Computed values

With mBEEF, we obtain for orthorhombic CoMo in #51 an electronic DOS in a window of about ±0.4 eV centered on the Fermi energy of 0.880 states/eV per atom.
Calculations on LaPt3Al2 in P6/mmm with DFT-PBEsol (remark: doubtful) yield an electronic DOS in a window of about ±0.4 eV centered on the Fermi energy of 0.423 states/eV per atom.
Calculations on La2AgF8 in C2/m with r2SCAN+rVV10 yield an electronic DOS in a window of about ±0.4 eV centered on the Fermi energy of 0.248 states/eV per atom.
Calculations on Ti2CrN in P-3m1 with hybrid DFT (HSE06) yield an electronic DOS in a window of about ±0.4 eV centered on the Fermi energy of 0.455 states/eV per atom and a largest atomic spin magnetic moment of 3.598 Bohr magnetons.
Calculations on tetragonal PdFe2Ti3 in #123 with HSEsol yield an electronic DOS in a window of about ±0.4 eV centered on the Fermi energy of 0.329 states/eV per atom.
Calculations on orthorhombic Cu4CaSrSi4 in #65 with DFT-PBEsol yield an electronic DOS in a window of about ±0.4 eV centered on the Fermi energy of 0.323 states/eV per atom, an isotropic shear modulus μ (Hill approximation) of 61.46 GPa, a polycrystalline Young's modulus (Hill) of 152.7 GPa, a Γ-point frequency of the computational cell's topmost phonon branch of 389.3 cm⁻¹, an E_mix (ref. SrCu2Si2 and CaCu2Si2, both I4/mmm) of 4.501 meV atom⁻¹ and a VRH Poisson's ratio of 0.242.
Calculations on orthorhombic FeMnCo2Sc2Ge4 in #21 with hybrid DFT (HSE06) (remark: not the ground state) yield an electronic DOS in a window of about ±0.4 eV centered on the Fermi energy of 0.282 states/eV per atom, a spin polarization around the Fermi energy of -30.89 % and a largest atomic spin magnetic moment of 3.935 Bohr magnetons.
Calculations on orthorhombic Cu6Sc3InMg2 in #71 with hybrid DFT (HSE06) yield an electronic DOS in a window of about ±0.4 eV centered on the Fermi energy of 0.467 states/eV per atom and an E_mix (ref. MgScCu2 and InScCu2, both Fm-3m) of 3.614 meV atom⁻¹.